r²SCAN predicts that cubic lanthanum carbide (La2C) (Fd-3m, #227) has a V/N of 27.6 Å³/atom.

r²SCAN+rVV10 predicts that monoclinic copper platinum telluride (CuPtTe4) (P2/m, #10) has a V/N of 24.3 Å³/atom.

r²SCAN gives tetragonal yttrium molybdenum manganese silicide (YMoMnSi2) (I-4m2, #119) a V/N of 17.1 Å³/atom.

r²SCAN predicts that tetragonal Ti-Ni-Al compound TiNi15Al4 (P4/mmm, #123) has a V/N of 11.0 Å³/atom.

r²SCAN+rVV10 predicts that monoclinic cesium potassium mercury bromide (CsKHgBr4) (P2_1/m, #11) has a V/N of 36.9 Å³/atom.

r²SCAN gives Y3Rh7P2 (Cmmm) a V/N of 16.8 Å³/atom.

r²SCAN+rVV10 gives tetragonal lanthanum silver telluride (La5AgTe8) (I-4, #82) a V/N of 31.9 Å³/atom.

r²SCAN+rVV10 gives PdSO3 (P21/m) a V/N of 13.9 Å³/atom.

r²SCAN predicts that CaIn3 (P63/mmc) has a V/N of 25.9 Å³/atom.

r²SCAN gives monoclinic Au-Al-Sn compound Au5AlSn2 (C2/m, #12) a V/N of 20.4 Å³/atom.

r²SCAN predicts that monoclinic Sr-Zn-In compound Sr3ZnIn3 (C2/m, #12) has a V/N of 32.1 Å³/atom.

r²SCAN predicts that monoclinic molybdenum nickel iridium nitride (Mo6Ni3IrN2) (P2_1, #4) has a V/N of 12.3 Å³/atom.